First-principles data

| Formula | Case | Theory | Remark | Result |
|---|---|---|---|---|
| Ta-terminated rock-salt TaN(111) / CsCl-type NiAl(110) junction | written bottom/top, 11:8 surface unit cells matched, mismatch strain up to 1.8%, each crystal twisted by 8° from the previous one (close-packed rows) | PBEsol+SOC + Landauer transport | the same calculation in r2SCAN missed its lab check on sharp joins of pure metals; an idealized interface | specific resistance 1.59 fΩ m²; mean electron reflection probability (incident from the lower TaN) 73.3 %; mean electron reflection probability (incident from the upper NiAl) 59.6 %; Landauer conductance per area 0.4175 ×10¹⁵ S/m² |
| asymmetric 45° (-3 0 -1)/(5 -3 4) interface in a bicrystal of C11b WSi₂ | - | PBEsol+SOC + Landauer transport | the same calculation in r2SCAN missed its lab check on pure metals' clean boundaries; sensitive to the cell, as the crystal has few channels; a form of nearly equal energy has another resistance | specific resistance 22.3 fΩ m²; mean electron reflection probability (incident from the (-3 0 -1) grain) 75.0 %; mean electron reflection probability (incident from the (5 -3 4) grain) 76.4 %; Landauer conductance per area 0.03394 ×10¹⁵ S/m² |
| Σ9 symmetric tilt CSL boundary in fcc Al with boundary plane (114) and misorientation axis [1-10] | - | PBEsol + Landauer transport | the same calculation in r2SCAN missed its lab check | specific resistance 0.287 fΩ m²; mean electron reflection probability 30.5 %; Landauer conductance per area 1.061 ×10¹⁵ S/m² |
| Σ9 (110) twist grain boundary in fcc Ir | - | PBEsol+SOC + Landauer transport | the same calculation in r2SCAN missed its lab check | specific resistance 0.591 fΩ m²; mean electron reflection probability 53.2 %; Landauer conductance per area 0.9001 ×10¹⁵ S/m² |